Simulation summary

When a free-standing (112) film of 8 cation layers cut from tetragonal (P42/nmc) ZrO2 (indexed on a 3.6 × 3.6 × 5.2 Å cell, with 3 × (O replaced by NH) on each face per 37 Å² cell) is calculated with one-shot HSE06 on r²SCAN+rVV10 orbitals and geometries (remark: not checked against measurements; sensitive to the arrangement of H), the Δ(E_vac − E_VBM) relative to the bare film (bulk VBM, mean of the two faces) is -0.68 eV.
When a freestanding (111)-oriented Hf₀.₅Zr₀.₅O₂ thin film 5 cation layers thick, cut from the ferroelectric orthorhombic Pca2_1 phase (c as the polar axis, Hf layers alternating with Zr layers, each surface carrying 4 adsorbed HF per 45 Å²) is calculated with one-shot HSE06 on r²SCAN+rVV10 orbitals and geometries (remark: not checked against measurements; some molecules are loosely bound and turn easily; sensitive to the arrangement of H), the Δ(E_vac − E_VBM) relative to the bare film (bulk VBM, mean of the two faces) is -0.03 eV.